Computed values

tetragonal ordered Mg<sub>0.4</sub>Hg<sub>0.2</sub>Zn<sub>0.4</sub>Se (I-4m2, tetragonal) by r2SCAN+rVV10 -> E<sub>f</sub> -0.94 eV/atom